Computed values

Formula & Space group & Case & Functional & Remark & Result \\
\hline
Al(CH$_3$)ClF* → AlClF* + CH$_3$* on Al-terminated Al$_3$Ti(110) & - & - & harmonic transition-state theory on rev-vdW-DF2 & this method missed its lab check on barriers & log10 of the forward rate constant in s⁻¹ (200 °C) 8.1; log10 of the forward rate constant in s⁻¹ (300 °C) 8.8; log10 of the forward rate constant in s⁻¹ (400 °C) 9.3; log10 of the backward rate constant in s⁻¹ (300 °C, per site at unit coverages) 12.0; log10 of the reaction probability per collision from the gas (300 °C) 0.0 \\
P21/c monoclinic phase of ZrO$_2$ with Ca dopants at 6.25% of cation sites and charge-neutralizing O vacancies at 3.12% of sites & - & no applied stress, one SQS realization with cell contents Zr$_{30}$Ca$_2$O$_{62}$ & PBEsol & not checked against measurements; the polar phase is strongly distorted & energy relative to the polar Pca21 phase -36.3 meV per formula unit \\
carbon & Fd$\bar{3}$m, no. 227 & γ-line for a rigid shift of 1/2[1$\bar{1}$0] on the (111) plane, glide set & r2SCAN & not checked against measurements & unstable stacking fault energy (relaxed only along the normal) 14427 mJ/m²; fraction of the slip at the energy's maximum (relaxed only along the normal) 0.5; greatest restoring stress (relaxed only along the normal) 212.35 GPa \\
tetragonal (P42/nmc) HfO$_2$:Al,F with Al at a cation-site fraction of 3.12% and F at an anion-site fraction of 1.56% & - & no applied stress, one SQS realization with cell contents Hf$_{31}$AlO$_{63}$F & LDA & not checked against measurements & shortest edge of the pseudocubic cell 5.000 Å; middle edge of the pseudocubic cell 5.000 Å; longest edge of the pseudocubic cell 5.102 Å \\
clean Si(001)-2x1 with its in-plane lattice constant changed by −1.5% & - & reaction N (adatom) + Si (top layer) → N (top layer) + Si (adatom) (an adatom's exchange into the top layer), surface supercell of 2.29 nm² & transition-state theory on RPBE//r2SCAN+rVV10 & not checked against measurements & log10 of the rate constant of crossing the barrier in s⁻¹ (400 °C) 6.9; log10 of the rate constant of crossing the barrier in s⁻¹ (600 °C) 8.3; log10 of the rate constant of crossing the barrier in s⁻¹ (800 °C) 9.2; log10 of the rate constant of crossing the barrier in s⁻¹ (1000 °C) 9.8 \\
CF3COOH adsorbed on Si0.5Ge0.5(100)-(2×1), with one H on each dimer atom & - & coverage 0.82 per nm², intact & r2SCAN+rVV10 & one random arrangement of the alloy; at best metastable, as a reacted form is lower in r2SCAN+rVV10 & net Bader charge on the adsorbate -0.07 e; vacuum level shift on adsorption 0.10 eV \\
monoclinic zirconia & P2$_1$/c, no. 14 & $\mathrm{C_{O}}$-$\mathrm{C_{O}}$ associate, most stable geometry for each charge state & r2SCAN & its two charges lie on unlike sites or axes; not checked against measurements & transition level above valence band (+1/0) 3.04 eV; pressure coefficient of the transition level's height above the valence band (+1/0) 43 meV/GPa; pressure coefficient of the transition level's depth below the conduction band (+1/0) -43 meV/GPa \\
trilayer slab of one MoS$_2$ layer beneath two WS$_2$ layers with atomic planes in the sequence AbA BaB AbA & - & bottom-up stacking notation, uppercase anions, strained into a commensurate 1×1 cell & r2SCAN+rVV10 & not checked against measurements & share of the conduction band minimum on layer 2 from the bottom 0.00 %; share of the conduction band minimum on layer 3 from the bottom 0.00 % \\
amorphous gallium zinc oxide with an atomic Ga:Zn ratio of 5:1 & - & Ga atom (bonded to 5 O; to 6 O without the defect; 2.12 Å from the defect) at an O vacancy (charge +2; the missing O was bonded to 3 Ga and 1 Zn; nearest metals Ga at 2.1 Å, Ga at 2.3 Å, Ga at 2.8 Å, Zn at 2.9 Å and Ga at 3.1 Å) & LAK on r2SCAN geometries & such values missed their lab check; a learned potential made the glass; includes a lasting rearrangement of the glass & quadrupole coupling C_Q of ⁷¹Ga 21.2 MHz \\
Si(100)-(2×1), with one H on each dimer atom, carrying the product of MoO2Br2 → MoOBr2(H)* + O* (with what it took from the surface in brackets) & - & H2 adsorbed, 1.18 nm² supercell, gas pressure 10 Pa & transition-state theory on HSE06-D3(BJ)//r2SCAN+rVV10 & not checked against measurements & log10 of the equilibrium fractional coverage by the intact molecule, ignoring reactions (250 °C) -6.9 \\
adsorbed CHCNC on Al/Ir-terminated IrAl(110) & - & - & rev-vdW-DF2 & - & net Bader charge on the adsorbate -1.16 e; work function change on adsorption (one adsorbate per 1.02 nm²) -0.06 eV; highest harmonic wavenumber of the adsorbate 3003 cm-1 \\
bixbyite indium oxide & Ia$\bar{3}$, no. 206 & point defect $\mathrm{Y_{In}}$, charge +1, spin 1/2, on the In site with 6 O at a mean 2.19 Å, about C2 symmetry, nucleus: O with 3 In at 2.15 to 2.26 Å, with the most spin, mean of 2 alike & HSE06 & - & principal ¹⁷O hyperfine value (smallest in size) 29.7 MHz; principal ¹⁷O hyperfine value (middle in size) 30.5 MHz; principal ¹⁷O hyperfine value (largest in size) -190 MHz; core-polarization part of the isotropic ¹⁷O hyperfine coupling 64.3 MHz \\
β-gallium oxide & C2/m, no. 12 & point defect $\mathrm{Ni_{Ga}}$, charge -1, spin 1, on the Ga site with 6 O at a mean 2.00 Å, about Cs symmetry, nucleus: Ni with 6 O at 2.01 to 2.14 Å, part of the defect and with the most spin & HSE06 & transition-metal guests' couplings missed their lab check; much of the isotropic part may be the PAW potential's error; the orbital term is left out, and may be large & isotropic ⁶¹Ni hyperfine coupling a 73.2 MHz \\
reaction CNC(CH3)NC* + O* → CNC(CH2)NC* + OH* on the Ru(0001) surface & - & - & r2SCAN+rVV10//rev-vdW-DF2 & the same calculation in rev-vdW-DF2 missed its lab check & activation barrier from the separately adsorbed reactants 1.42 eV \\
gaseous AsMe3 & - & name: trimethylarsine & binary-encounter-Bethe (BEB) theory on Hartree-Fock orbitals with an ωB97M-V threshold & not checked against measurements & total electron-impact ionization cross section at 70 eV 13.0 Å²; total electron-impact ionization cross section at 100 eV 12.4 Å²; total electron-impact ionization cross section at 200 eV 9.49 Å²; total electron-impact ionization cross section at 500 eV 5.42 Å²; total electron-impact ionization cross section at 1000 eV 3.25 Å² \\
AlHF2 adsorbed on Rh(111) & - & - & rev-vdW-DF2 & this method missed its lab check; a bond is so stretched that an adsorbate may be little more than its pieces & adsorption energy (negative if bound) -2.34 eV; formation energy (against Al(s), HF(g) and H2(g)) -4.55 eV \\
wurtzite zinc oxide & P6$_3$mc, no. 186 & point defect $\mathrm{As_{i}}$ & DD-RSH-CAM & - & distance from the As atom to its nearest neighbour, O (charge +3) 1.76 Å; distance from the As atom to its nearest neighbour, O (charge +1) 1.82 Å; distance from the As atom to its nearest neighbour, O (charge 0) 1.76 Å \\
As-substituted 2H-WSe$_2$ (P63/mmc, 1% of Se replaced, N_As = 3.2×10²⁰ cm⁻³) & - & neutral dopants periodically arranged in the layered bulk, cell fixed to the undoped r2SCAN+rVV10 one, spin-orbit interaction omitted & r2SCAN on r2SCAN+rVV10 geometries & not checked against measurements & shift of the valence band edge on doping (aligned at the host's cores) 0.043 eV; spectral weight kept by the valence band edge 96 %; share of the valence band edge on As 1.7 %; shift of the conduction band edge on doping (aligned at the host's cores) 0.015 eV; spectral weight kept by the conduction band edge 99 %; share of the conduction band edge on As 0.1 % \\
beta-silicon nitride & - & $\mathrm{Ti_{Si}}$-$\mathrm{V_{N}}$ associate, charge 0, spin 1/2, on the N site with 3 Si at a mean 1.73 Å, about Cs symmetry, nucleus: Si with 4 N at 1.71 to 1.74 Å, 3.17 Å from the atom with the most spin, mean of 2 alike & HSE06 & the isotropic part lacks core polarization & isotropic ²⁹Si hyperfine coupling a -8.05 MHz; axial ²⁹Si hyperfine coupling b (A∥ = a + 2b) -0.43 MHz \\
copper substituting for gallium together with added hydrogen near the amorphous Al$_2$O$_3$/amorphous InGaZnO$_4$ interface & - & d$_{int}$ = 1.9 Å (in a-InGaZnO$_4$, from interface #1) & HISS & one site in one model; not checked against measurements & binding energy (positive if bound) relative to a free H atom (charge 0 before and after) 4.92 eV \\
Al$_3$Sc (L12, Cu3Au structure type), Σ5 (210)[001] symmetric tilt GB, Ti on Sc site & - & one impurity atom per 1.12 nm² & RPBE & not checked against measurements & Rice-Wang change in the work of separation per solute atom (negative if embrittling) (solute at its most stable site on either fracture surface) -0.08 eV \\
tellurantimony (antimony telluride) & - & point defect $\mathrm{Fe_{Sb}}$, growth conditions chosen to minimise the dopant's formation energy, chemical potentials of -0.1 eV (Fe) and -0.18 eV (Sb) referenced to the elements & r2SCAN+rVV10 with HSE06 band edges & an unsure finite-size correction; the defect may not keep this charge in a larger cell; not checked against measurements & formation energy with Fermi level at valence band top (charge -2) 1.18 eV \\
free pair of neutral arsenic and platinum atoms & - & lowest-energy state found, zero impact parameter, as a function of c.m. collision energy & scalar-relativistic ωB97M-V & not checked against measurements & distance of closest approach (at 300 eV) 0.919 Å; distance of closest approach (at 1000 eV) 0.680 Å; distance of closest approach (at 3000 eV) 0.503 Å \\
oxygen-vacancy–fluorine complex near the amorphous SiO$_2$/amorphous InGaZnO$_4$ interface (model no. 2) & - & d$_{int}$ = 0.5 Å (in a-SiO$_2$, from interface #2) & HSE06 & one site in one model; includes a wider rearrangement of the stack; not checked against measurements & binding energy (positive if bound) relative to a free F atom (charge +1 before and after) 6.73 eV; binding energy (positive if bound) relative to a free F atom (Fermi level at the VBM of amorphous InGaZnO4) 3.62 eV; binding energy (positive if bound) relative to a free F atom (Fermi level at mid-gap of amorphous InGaZnO4) 4.94 eV; binding energy (positive if bound) relative to a free F atom (Fermi level at the CBM of amorphous InGaZnO4) 6.20 eV \\
gaseous Mo2O2Cl8 in the saturated vapor over solid Mo2O2Cl8 & - & molecular solid, space group: P$\bar{1}$, formula units per primitive cell: 1 & r2SCAN+rVV10//rev-vdW-DF2 & the same calculation in rev-vdW-DF2 missed its lab check on differences between like compounds; melting and decomposition are ignored & mole fraction (at the temperature where the vapor pressure is 1 Torr) 6.5e-06 \\
O interstitial in amorphous In-Ga-Zn-O (In:Ga:Zn = 1:1:4) & - & at a site where it rests at charge 0 as a peroxide ion, with O bonded to Zn at 2.02 Å, Zn at 2.06 Å, In at 2.62 Å, and O bonded to Zn at 2.03 Å, Zn at 2.05 Å, Zn at 2.10 Å & HSE06 & a learned potential made the glass; not checked against measurements, and a related check on crystals missed; the RPA puts such levels lower in energy; one site in one model & transition level below conduction band (0/-2) 0.70 eV \\
adlayer of SiCl on the Si-terminated (10$\bar{1}$2) surface of TaSi$_2$ & - & A = 1.53 nm² & rev-vdW-DF2 & - & work function (7.9 per nm²) 5.37 eV; mean Bader charge per adsorbate (7.9 per nm²) -0.15 e; work function (8.5 per nm²) 5.33 eV; mean Bader charge per adsorbate (8.5 per nm²) -0.15 e; work function (11.8 per nm²) 5.53 eV; mean Bader charge per adsorbate (11.8 per nm²) -0.10 e \\
amorphous In-Ga-Zn oxide (In:Ga:Zn = 5:1:3) & - & O atom (bonded to 2 In and 2 Zn; 3.21 Å from the defect) at an O vacancy holding two H (charge 0; as two H on metals; the missing O was bonded to 3 In and 1 Zn; nearest metals In at 1.9 Å, In at 2.5 Å, In at 2.5 Å, Zn at 2.6 Å and In at 3.6 Å) & r2SCAN & such values missed their lab check; a learned potential made the glass & quadrupole coupling C_Q of ¹⁷O 1.74 MHz; field-gradient asymmetry η 0.89 \\
CaMgPb & Pnma, no. 62 & r2SCAN-optimized geometry with lattice parameters b < a < c & HSE06 & its Fermi surface is small, so slight doping could change this greatly & product ρλ of resistivity and mean free path (constant mean free path, along a) 795 ×10⁻¹⁶ Ω m²; product ρλ of resistivity and mean free path (constant mean free path, along b) 1360 ×10⁻¹⁶ Ω m²; product ρλ of resistivity and mean free path (constant mean free path, along c) 858 ×10⁻¹⁶ Ω m²; product ρλ of resistivity and mean free path (constant mean free path, from the conductivity's mean over directions) 950 ×10⁻¹⁶ Ω m² \\
HfIr$_3$ & Pm$\bar{3}$m, no. 221 & - & r2SCAN + Boltzmann transport with electron-phonon scattering & this method missed its lab check on Hall coefficients for a constant mean free path & ordinary weak-field Hall coefficient at 295 K (negative if electron-like) 3.86 ×10⁻¹⁰ m³/C; phonon-limited Hall mobility at 295 K 37 cm²/(V s) \\
gas-phase ligand exchange Pt(MeCp)(CH3)3 + BCl3 → Pt(MeCp)(CH3)2Cl + BCl2CH3 & - & - & PW6B95-D3(BJ)//ωB97X-D3(BJ) & not checked against measurements; part of the path wasn't followed, so the barrier may be higher & activation enthalpy at 298 K (from separated reactants, singlet path) 62.6 kJ/mol \\
AlN(0001), with NH2 on three in four of the top Al atoms and NH3 on the rest & - & etch step *Al + *NH2 + HCl(g) → *Al-Cl + NH3(g) (HCl turning NH2 into NH3), 1.00 nm² cell & r2SCAN+rVV10 & one edge is a state of the slab's back; the polar slab has an unscreened field & highest occupied level of the slab (before the step, relative to vacuum) -5.24 eV; lowest unoccupied level of the slab (before the step, relative to vacuum) -2.39 eV \\